Calculated properties

With GGA-PBEsol, we obtain for Ta substituting for Sc in ScHf5 (P-62m) (1 in 6) a N(E) within ~0.4 eV of E_F of 0.862 states/eV per atom.